Ca3Hf2TaN6 in C2/m, no. 12, Zr_Hf, 1/6 substitution; HSE06; substitutional energy 0.11 eV